ScPtP [P$\bar{6}$m2, No. 187] by r²SCAN => formation enthalpy -1.34 eV atom⁻¹
LiSbS$_{2}$ [C2/m, No. 12] by r2SCAN+rVV10 => lowest optical phonon frequency at Γ 43 cm⁻¹, maximum phonon frequency ω$_{max}$ at Γ (with NAC) 449 cm⁻¹
SrSn$_{2}$ [Cmcm, No. 63] by r2SCAN+rVV10 => volume per atom 32.4 A^3/atom
Ca$_{2}$TlPb [Fm$\bar{3}$m, No. 225] by anisotropic Eliashberg theory in PBEsol => T$_{c}$ obtained by solving the anisotropic Eliashberg equations 0.5 K